Calculated properties

Q: What does r2SCAN+rVV10 give for a short-circuited Mo(110)/Hf0.5Zr0.5O2(001)/Mo(110) capacitor with a polar Pca2_1 film (8 cation planes thick, ordered alloy, bcc Mo strained to fit the film, abrupt single-domain model, polarization counted from cubic fluorite, with 1/2 O removed for each outermost cation at its top interface, polarized away from the top interface, planes counted from the interface that the polarization points away from) (remark: not checked against measurements)?
A: The density of states at the Fermi level in cation plane 7 is 0.0077 per eV per cation and the density of states at the Fermi level in cation plane 8 is 0.16 per eV per cation.

Task: estimate the r2SCAN+rVV10 result for a shorted capacitor of polar (Pca21) Hf0.5Zr0.5O2 (001) between RhAl(110) electrodes (8 cation planes thick, ordered alloy, CsCl-type RhAl strained to fit the film, abrupt single-domain model, polarization counted from cubic fluorite, polarized from bottom to top, with one O vacancy in the outermost layer at the bottom interface, one per 79 Å², neutral cell, planes counted from the interface that the polarization points away from) (remark: not checked against measurements).
Answer: density of states at the Fermi level in cation plane 7 0.0037 per eV per cation and density of states at the Fermi level in cation plane 8 0.081 per eV per cation

Task: estimate the r2SCAN+rVV10 result for a P4mm KNbO3(001) ferroelectric capacitor with SrO-terminated SrRuO3(001) top and bottom electrodes in short circuit (17 cation planes thick, ending in NbO2, cubic perovskite SrRuO3 strained to fit the film, abrupt single-domain model, planes counted from the interface that the polarization points away from) (remark: not checked against measurements).
Answer: density of states at the Fermi level in cation plane 7 0.013 per eV per cation, density of states at the Fermi level in cation plane 8 0.00051 per eV per cation, density of states at the Fermi level in cation plane 9 0.059 per eV per cation, density of states at the Fermi level in cation plane 10 0.0017 per eV per cation, density of states at the Fermi level in cation plane 11 0.18 per eV per cation and density of states at the Fermi level in cation plane 12 0.0040 per eV per cation

Task: estimate the r2SCAN+rVV10 result for a shorted MIM capacitor with a wurtzite AlN(0001) dielectric and Pd(111) electrodes (8 cation planes thick, fcc Pd strained to fit the film, abrupt single-domain model, planes counted from the interface that the polarization points away from) (remark: not checked against measurements).
Answer: density of states at the Fermi level in cation plane 7 0.0052 per eV per cation and density of states at the Fermi level in cation plane 8 0.010 per eV per cation